AgAl$_{3}$ [Pm-3m] | PBE (remark: doubtful: the cell and its end members may not have kept one structure) | mixing energy relative to Al and Ag in the Fm-3m structure: 33.44 meV per atom